Relaxed structures from a DFT study of Ga on Al's site at the 1/2⟨110⟩ 60° dislocation in Al (Fm-3m)

They can include metastable forms and reference structures, such as a clean host or a free molecule. Learned potentials proposed many of the starting structures, and made any amorphous part.

The defect in the dipole's cell (Al629Ga), relaxed in PBEsol with the first 423 atoms held:
630
Lattice="43.3893 0 -0.7098 1.2841 27.7781 0.7352 0 0 8.5178" pbc="T T T"
Al 42.283 10.453 -0.291
Al 39.009 12.646 -0.262
Al 27.617 3.15 -0.191
Al 22.583 3.271 -0.233
Al 24.313 5.518 -0.17
Al 40.767 8.048 -0.192
Al 37.442 10.248 -0.186
Al 36.067 0.99 -0.058
Al 32.639 3.179 -0.118
Al 37.671 3.33 -0.068
Al 29.294 5.449 -0.14
Al 34.268 5.519 -0.109
Al 39.254 5.678 -0.104
Al 26.018 7.792 -0.125
Al 30.944 7.769 -0.119
Al 21.109 7.94 -0.125
Al 35.867 7.873 -0.133
Al 41.154 1.187 -0.003
Al 42.734 3.523 -0.03
Al 2.209 8.272 0.344
Al 3.698 10.674 0.251
Al 0.896 5.864 0.652
Al 2.873 1.386 0.794
Al 4.491 3.717 0.83
Al 39.265 24.295 0.781
Al 44.328 24.488 0.819
Al 40.845 26.63 0.753
Al 41.233 19.77 0.943
Al 42.745 22.14 0.854
Al 8.019 1.49 0.991
Al 42.991 15.171 1.014
Al 39.718 17.365 1.043
Al 18.273 1.177 1.109
Al 13.153 1.408 1.09
Al 9.747 3.768 1.118
Al 6.125 5.994 1.135
Al 41.42 12.756 1.096
Al 38.171 14.949 1.142
Al 25.104 3.194 1.203
Al 20.053 3.373 1.179
Al 14.944 3.61 1.175
Al 21.814 5.596 1.242
Al 43.195 8.152 1.166
Al 39.868 10.345 1.187
Al 36.594 12.546 1.214
Al 33.527 0.907 1.316
Al 30.129 3.143 1.265
Al 35.153 3.246 1.332
Al 26.805 5.466 1.262
Al 31.78 5.468 1.298
Al 36.758 5.592 1.316
Al 16.768 5.804 1.251
Al 41.759 5.77 1.322
Al 11.492 6.012 1.274
Al 28.48 7.762 1.299
Al 33.406 7.808 1.298
Al 23.559 7.853 1.292
Al 18.676 8.045 1.302
Al 38.322 7.954 1.264
Al 13.914 8.303 1.338
Al 35.008 10.167 1.269
Al 38.609 1.086 1.392
Al 40.196 3.424 1.367
Al 9.278 8.399 1.398
Al 15.6 10.571 1.396
Al 17.28 12.84 1.433
Al 10.841 10.766 1.463
Al 12.485 13.056 1.479
Al 14.131 15.335 1.505
Al 9.285 15.421 1.545
Al 15.8 17.611 1.541
Al 2.543 26.828 1.519
Al 4.59 8.361 1.597
Al 6.091 10.733 1.584
Al 7.673 13.087 1.55
Al 4.438 15.35 1.617
Al 1.169 17.57 1.647
Al 6.042 17.709 1.586
Al 10.927 17.733 1.557
Al 2.744 19.945 1.594
Al 12.593 20.028 1.586
Al 7.667 20.05 1.58
Al 4.342 22.299 1.57
Al 14.298 22.302 1.631
Al 9.317 22.37 1.6
Al 5.97 24.639 1.578
Al 7.621 26.969 1.622
Al 2.851 12.971 1.67
Al 16.026 24.549 1.694
Al 10.992 24.67 1.651
Al 12.698 26.944 1.728
Al 1.298 10.569 1.763
Al 17.784 26.762 1.766
Al 1.9 3.621 2.147
Al 38.295 26.529 2.14
Al 0.314 1.288 2.159
Al 3.465 5.945 2.217
Al 41.802 24.394 2.223
Al 43.389 26.731 2.198
Al 5.437 1.463 2.298
Al 43.678 19.864 2.326
Al 40.24 22.048 2.268
Al 7.12 3.751 2.441
Al 43.83 12.869 2.449
Al 42.132 17.473 2.403
Al 38.805 19.665 2.425
Al 15.714 1.298 2.523
Al 10.59 1.477 2.476
Al 42.283 10.453 2.548
Al 40.58 15.061 2.495
Al 27.617 3.15 2.649
Al 22.583 3.271 2.606
Al 17.508 3.488 2.596
Al 12.357 3.721 2.583
Al 40.767 8.048 2.648
Al 39.009 12.646 2.577
Al 32.639 3.179 2.722
Al 29.294 5.449 2.7
Al 24.312 5.518 2.669
Al 34.268 5.519 2.73
Al 19.304 5.694 2.663
Al 39.254 5.678 2.736
Al 14.176 5.92 2.684
Al 8.78 6.023 2.666
Al 26.018 7.792 2.714
Al 30.943 7.769 2.72
Al 21.109 7.94 2.714
Al 35.867 7.873 2.706
Al 16.274 8.166 2.736
Al 37.442 10.248 2.653
Al 36.067 0.99 2.781
Al 41.154 1.187 2.837
Al 37.671 3.33 2.771
Al 42.734 3.523 2.809
Al 11.592 8.408 2.785
Al 17.988 10.436 2.791
Al 13.221 10.698 2.846
Al 6.946 8.365 2.88
Al 8.466 10.761 2.934
Al 14.886 12.964 2.875
Al 10.078 13.096 2.929
Al 11.711 15.399 2.942
Al 5.264 13.044 3.023
Al 6.861 15.402 2.995
Al 3.602 17.651 3.031
Al 8.484 17.739 2.988
Al 13.367 17.689 2.969
Al 5.204 20.01 3.003
Al 15.051 19.967 3.008
Al 10.131 20.057 3.002
Al 1.852 22.226 2.984
Al 6.83 22.35 3.002
Al 11.806 22.353 3.037
Al 3.457 24.572 2.968
Al 8.481 24.676 3.034
Al 5.082 26.911 2.983
Al 3.698 10.674 3.091
Al 2.017 15.271 3.087
Al 13.506 24.626 3.097
Al 10.161 26.978 3.105
Al 2.209 8.272 3.184
Al 15.237 26.868 3.173
Al 0.896 5.864 3.491
Al 2.873 1.386 3.633
Al 39.265 24.295 3.62
Al 40.845 26.63 3.592
Al 4.491 3.717 3.669
Al 42.745 22.14 3.694
Al 44.328 24.488 3.658
Al 8.019 1.49 3.83
Al 41.233 19.77 3.782
Al 18.273 1.177 3.948
Al 13.153 1.408 3.929
Al 41.42 12.756 3.935
Al 42.991 15.171 3.853
Al 39.718 17.365 3.882
Al 25.104 3.194 4.042
Al 20.053 3.373 4.018
Al 14.944 3.61 4.014
Al 9.747 3.768 3.958
Al 6.125 5.994 3.974
Al 43.195 8.152 4.005
Al 39.868 10.345 4.027
Al 38.171 14.949 3.981
Al 30.129 3.143 4.105
Al 26.805 5.466 4.102
Al 31.78 5.468 4.137
Al 21.814 5.596 4.082
Al 16.768 5.804 4.09
Al 11.492 6.012 4.114
Al 28.48 7.762 4.138
Al 33.406 7.808 4.137
Al 23.559 7.853 4.131
Al 18.676 8.045 4.142
Al 38.322 7.954 4.104
Al 35.008 10.167 4.108
Al 36.594 12.546 4.053
Al 33.527 0.907 4.155
Al 38.609 1.086 4.231
Al 35.153 3.246 4.171
Al 40.196 3.424 4.206
Al 36.758 5.592 4.155
Al 41.759 5.77 4.161
Al 13.914 8.303 4.177
Al 9.278 8.399 4.238
Al 15.6 10.571 4.235
Al 10.841 10.766 4.302
Al 17.28 12.84 4.272
Al 12.485 13.056 4.318
Al 14.131 15.335 4.344
Al 4.59 8.361 4.436
Al 6.091 10.733 4.423
Al 7.673 13.087 4.389
Al 9.285 15.421 4.384
Al 15.8 17.611 4.38
Al 6.042 17.709 4.425
Al 10.927 17.733 4.397
Al 2.744 19.945 4.433
Al 12.593 20.028 4.425
Al 7.667 20.05 4.419
Al 4.342 22.299 4.409
Al 9.317 22.37 4.44
Al 5.97 24.639 4.417
Al 2.543 26.828 4.358
Al 2.851 12.971 4.509
Al 4.438 15.35 4.456
Al 1.169 17.57 4.487
Al 14.298 22.302 4.47
Al 16.026 24.549 4.533
Al 10.992 24.67 4.49
Al 7.621 26.969 4.461
Al 1.298 10.569 4.602
Al 17.784 26.762 4.605
Al 12.698 26.944 4.567
Al 0.314 1.288 4.998
Al 1.9 3.621 4.986
Al 38.295 26.529 4.98
Al 43.389 26.731 5.037
Al 5.437 1.463 5.137
Al 3.465 5.945 5.056
Al 40.24 22.048 5.107
Al 41.802 24.394 5.062
Al 42.132 17.473 5.243
Al 43.678 19.864 5.165
Al 10.59 1.477 5.316
Al 7.12 3.751 5.281
Al 43.83 12.869 5.289
Al 40.58 15.061 5.334
Al 38.805 19.665 5.265
Al 15.714 1.298 5.362
Al 22.583 3.271 5.445
Al 17.508 3.488 5.436
Al 12.357 3.721 5.422
Al 42.283 10.453 5.387
Al 39.009 12.646 5.417
Al 27.617 3.15 5.488
Al 29.294 5.449 5.539
Al 24.312 5.518 5.508
Al 19.304 5.694 5.502
Al 14.176 5.92 5.523
Al 8.78 6.023 5.506
Al 35.867 7.873 5.545
Al 40.767 8.048 5.487
Al 37.442 10.248 5.493
Al 36.067 0.99 5.62
Al 32.639 3.179 5.561
Al 37.671 3.33 5.61
Al 42.734 3.523 5.648
Al 34.268 5.519 5.57
Al 39.254 5.678 5.575
Al 26.018 7.792 5.553
Al 30.944 7.769 5.56
Al 21.109 7.94 5.553
Al 16.274 8.166 5.576
Al 11.592 8.408 5.624
Al 17.988 10.436 5.63
Al 41.154 1.187 5.676
Al 6.946 8.365 5.72
Al 13.221 10.698 5.685
Al 14.886 12.964 5.714
Al 8.466 10.761 5.773
Al 10.078 13.096 5.768
Al 6.861 15.402 5.835
Al 11.711 15.399 5.781
Al 8.484 17.739 5.827
Al 13.367 17.689 5.809
Al 5.204 20.01 5.842
Al 15.051 19.967 5.847
Al 10.131 20.057 5.841
Al 1.852 22.226 5.823
Al 6.83 22.35 5.841
Al 3.457 24.572 5.807
Al 5.082 26.911 5.823
Al 3.698 10.674 5.93
Al 5.264 13.044 5.863
Al 2.017 15.271 5.926
Al 3.602 17.651 5.871
Al 11.806 22.353 5.877
Al 13.506 24.626 5.936
Al 8.481 24.676 5.873
Al 10.161 26.978 5.945
Al 2.209 8.272 6.023
Al 15.237 26.868 6.012
Al 0.896 5.864 6.33
Al 40.845 26.63 6.432
Al 2.873 1.386 6.472
Al 4.491 3.717 6.508
Al 42.745 22.14 6.533
Al 39.265 24.295 6.459
Al 44.328 24.488 6.497
Al 41.233 19.77 6.622
Al 8.019 1.49 6.669
Al 42.991 15.171 6.692
Al 39.718 17.365 6.722
Al 18.273 1.177 6.787
Al 13.153 1.408 6.769
Al 9.747 3.768 6.797
Al 6.125 5.994 6.814
Al 43.195 8.152 6.845
Al 41.42 12.756 6.775
Al 38.171 14.949 6.82
Al 30.129 3.143 6.944
Al 25.104 3.194 6.882
Al 20.053 3.373 6.858
Al 14.944 3.61 6.853
Al 26.805 5.466 6.941
Al 21.814 5.596 6.921
Al 16.768 5.804 6.929
Al 38.322 7.954 6.943
Al 35.008 10.167 6.948
Al 39.868 10.345 6.866
Al 36.594 12.546 6.893
Al 33.527 0.907 6.995
Al 35.153 3.246 7.01
Al 40.196 3.424 7.046
Al 31.78 5.468 6.976
Al 36.758 5.592 6.995
Al 41.759 5.77 7
Al 11.493 6.012 6.953
Al 28.48 7.762 6.977
Al 33.406 7.808 6.976
Al 23.559 7.853 6.971
Al 18.676 8.045 6.981
Al 13.914 8.303 7.016
Al 38.609 1.086 7.071
Al 9.278 8.399 7.077
Al 15.6 10.571 7.074
Al 10.841 10.766 7.142
Al 17.28 12.84 7.112
Al 7.673 13.087 7.228
Al 12.485 13.056 7.157
Al 14.131 15.335 7.183
Al 9.285 15.421 7.223
Al 15.8 17.611 7.219
Al 10.927 17.733 7.236
Al 4.342 22.299 7.248
Al 2.543 26.828 7.197
Al 4.59 8.361 7.275
Al 6.091 10.733 7.262
Al 2.851 12.971 7.348
Al 4.438 15.35 7.295
Al 1.169 17.57 7.326
Al 6.042 17.709 7.265
Al 2.744 19.945 7.273
Al 12.593 20.028 7.264
Al 7.667 20.05 7.258
Al 14.298 22.302 7.31
Al 9.317 22.37 7.279
Al 5.97 24.639 7.256
Al 10.992 24.67 7.33
Al 7.621 26.969 7.301
Al 1.298 10.569 7.442
Al 16.026 24.549 7.372
Al 17.784 26.762 7.445
Al 12.698 26.944 7.406
Al 0.314 1.288 7.838
Al 1.9 3.621 7.826
Al 38.295 26.529 7.819
Al 3.465 5.945 7.895
Al 40.24 22.048 7.947
Al 41.802 24.394 7.901
Al 43.389 26.731 7.876
Al 5.437 1.463 7.977
Al 43.678 19.864 8.005
Al 7.12 3.751 8.12
Al 43.83 12.869 8.128
Al 42.132 17.473 8.082
Al 38.805 19.665 8.104
Al 15.714 1.298 8.202
Al 10.59 1.477 8.155
Al 40.58 15.061 8.174
Al 17.508 3.488 8.275
Al 12.357 3.721 8.262
Al 19.304 5.694 8.341
Al 8.78 6.023 8.345
Al 14.176 5.92 8.362
Al 16.274 8.166 8.415
Al 11.592 8.408 8.464
Al 17.988 10.436 8.47
Al 13.221 10.698 8.524
Al 6.946 8.365 8.559
Al 8.466 10.761 8.613
Al 14.886 12.964 8.553
Al 10.078 13.096 8.607
Al 11.711 15.399 8.621
Al 13.367 17.689 8.648
Al 3.457 24.572 8.647
Al 5.264 13.044 8.702
Al 6.861 15.402 8.674
Al 3.602 17.651 8.71
Al 8.484 17.739 8.667
Al 5.204 20.01 8.681
Al 15.051 19.967 8.687
Al 10.131 20.057 8.68
Al 1.852 22.226 8.663
Al 6.83 22.35 8.681
Al 11.806 22.353 8.716
Al 8.481 24.676 8.713
Al 5.082 26.911 8.662
Al 2.017 15.271 8.766
Al 13.506 24.626 8.776
Al 10.161 26.978 8.784
Al 15.237 26.868 8.852
Al 25.912 0.876 -0.266
Al 20.826 1.059 -0.305
Al 30.989 0.85 -0.162
Al 34.174 12.468 -0.156
Al 27.684 10.085 -0.097
Al 32.57 10.109 -0.125
Al 22.811 10.21 -0.08
Al 29.327 12.395 -0.085
Al 30.939 14.732 -0.09
Al 24.48 12.484 -0.045
Al 26.128 14.759 -0.02
Al 29.327 19.427 0.061
Al 27.122 21.811 0.196
Al 32.484 21.825 0.325
Al 28.864 24.054 0.346
Al 23.665 24.212 0.289
Al 25.457 26.413 0.372
Al 30.591 26.329 0.471
Al 34.118 24.101 0.63
Al 35.737 26.432 0.667
Al 37.713 21.954 0.808
Al 23.373 0.953 1.128
Al 36.402 19.546 1.118
Al 28.449 0.842 1.195
Al 34.913 17.144 1.21
Al 25.244 10.131 1.331
Al 30.128 10.079 1.312
Al 31.752 12.416 1.304
Al 33.348 14.775 1.277
Al 20.391 10.315 1.353
Al 26.901 12.418 1.357
Al 22.071 12.587 1.393
Al 28.535 14.72 1.369
Al 23.728 14.86 1.424
Al 30.146 17.059 1.362
Al 31.667 19.452 1.417
Al 18.941 15.113 1.468
Al 25.394 17.127 1.451
Al 20.626 17.385 1.509
Al 27.023 19.413 1.533
Al 22.341 19.655 1.563
Al 17.503 19.881 1.587
Al 29.828 21.797 1.637
Al 24.436 21.901 1.619
Al 19.306 22.126 1.639
Al 26.253 24.103 1.721
Al 21.101 24.333 1.705
Al 28.021 26.344 1.826
Al 22.895 26.524 1.779
Al 31.489 24.067 1.86
Al 33.172 26.356 2.002
Al 35.143 21.874 2.08
Al 36.708 24.197 2.153
Al 20.826 1.059 2.534
Al 37.313 17.249 2.538
Al 25.912 0.876 2.573
Al 35.76 14.847 2.631
Al 30.989 0.85 2.678
Al 27.684 10.085 2.742
Al 32.569 10.109 2.714
Al 34.174 12.468 2.683
Al 30.94 14.731 2.749
Al 32.522 17.084 2.716
Al 34.021 19.457 2.705
Al 22.811 10.21 2.759
Al 29.327 12.395 2.754
Al 24.48 12.485 2.794
Al 19.672 12.709 2.832
Al 26.128 14.765 2.819
Al 27.775 17.045 2.831
Al 21.334 14.982 2.867
Al 16.542 15.236 2.907
Al 23.016 17.252 2.904
Al 18.221 17.507 2.947
Al 29.343 19.415 2.898
Al 24.696 19.521 2.966
Al 19.938 19.776 2.999
Al 27.111 21.814 3.035
Al 21.843 22.017 3.05
Al 16.796 22.224 3.058
Al 23.665 24.211 3.128
Al 18.557 24.448 3.122
Al 32.483 21.825 3.165
Al 28.862 24.052 3.186
Al 25.457 26.413 3.212
Al 20.337 26.644 3.192
Al 30.591 26.329 3.31
Al 34.117 24.101 3.469
Al 35.736 26.432 3.506
Al 37.713 21.954 3.647
Al 28.449 0.842 4.034
Al 23.373 0.953 3.967
Al 34.914 17.144 4.05
Al 36.402 19.546 3.958
Al 31.751 12.416 4.144
Al 33.348 14.774 4.116
Al 25.244 10.131 4.169
Al 30.128 10.079 4.151
Al 20.391 10.314 4.192
Al 26.901 12.418 4.195
Al 22.071 12.586 4.232
Al 28.536 14.717 4.208
Al 30.149 17.054 4.201
Al 23.727 14.859 4.264
Al 18.941 15.113 4.307
Al 25.394 17.125 4.295
Al 20.626 17.385 4.349
Al 27.028 19.404 4.336
Al 31.669 19.453 4.26
Al 22.341 19.656 4.407
Al 17.503 19.881 4.426
Al 29.825 21.793 4.476
Al 24.434 21.901 4.461
Al 19.306 22.127 4.478
Al 21.102 24.333 4.544
Al 26.252 24.103 4.561
Al 22.895 26.524 4.618
Al 31.488 24.066 4.7
Al 28.02 26.344 4.665
Al 33.172 26.355 4.841
Al 35.144 21.874 4.92
Al 36.709 24.197 4.992
Al 25.912 0.877 5.412
Al 20.826 1.059 5.374
Al 37.314 17.248 5.378
Al 30.989 0.849 5.517
Al 34.174 12.468 5.523
Al 35.76 14.847 5.47
Al 34.022 19.457 5.545
Al 27.684 10.085 5.581
Al 32.57 10.109 5.554
Al 22.811 10.209 5.599
Al 29.327 12.395 5.594
Al 24.479 12.484 5.633
Al 30.939 14.732 5.59
Al 32.52 17.086 5.557
Al 19.672 12.709 5.671
Al 26.127 14.757 5.658
Al 21.334 14.983 5.706
Al 16.542 15.236 5.746
Al 27.774 17.038 5.663
Al 23.015 17.254 5.744
Al 29.33 19.414 5.734
Al 18.221 17.507 5.787
Al 24.711 19.524 5.807
Al 19.937 19.776 5.838
Al 27.103 21.803 5.87
Al 21.84 22.018 5.89
Al 16.796 22.224 5.897
Al 32.485 21.824 6.004
Al 28.859 24.052 6.024
Al 23.664 24.214 5.966
Al 18.557 24.448 5.961
Al 20.337 26.644 6.031
Al 30.59 26.328 6.149
Al 25.457 26.413 6.053
Al 34.118 24.101 6.309
Al 35.737 26.432 6.345
Al 37.713 21.954 6.487
Al 23.372 0.953 6.806
Al 36.403 19.546 6.797
Al 28.449 0.841 6.874
Al 34.914 17.144 6.889
Al 25.243 10.131 7.009
Al 30.128 10.079 6.99
Al 20.391 10.314 7.031
Al 26.901 12.415 7.036
Al 31.751 12.417 6.983
Al 28.534 14.717 7.049
Al 33.348 14.775 6.956
Al 30.143 17.058 7.044
Al 22.07 12.585 7.071
Al 23.726 14.856 7.103
Al 18.941 15.113 7.147
Al 25.39 17.111 7.13
Al 31.66 19.454 7.098
Al 20.625 17.386 7.188
Ga 27.028 19.419 7.194
Al 22.345 19.654 7.243
Al 17.502 19.881 7.265
Al 29.836 21.801 7.311
Al 24.415 21.908 7.301
Al 19.306 22.127 7.317
Al 26.253 24.095 7.4
Al 21.101 24.334 7.383
Al 31.491 24.069 7.539
Al 28.018 26.343 7.504
Al 22.895 26.524 7.457
Al 33.173 26.356 7.68
Al 35.143 21.873 7.759
Al 36.709 24.197 7.831
Al 37.314 17.248 8.217
Al 35.76 14.847 8.309
Al 32.519 17.087 8.394
Al 34.02 19.457 8.382
Al 19.672 12.709 8.51
Al 21.334 14.983 8.546
Al 27.773 17.05 8.51
Al 16.542 15.236 8.586
Al 23.016 17.253 8.582
Al 18.221 17.507 8.626
Al 24.708 19.528 8.643
Al 19.937 19.776 8.676
Al 21.84 22.018 8.729
Al 16.796 22.225 8.737
Al 18.557 24.448 8.801
Al 20.337 26.644 8.87
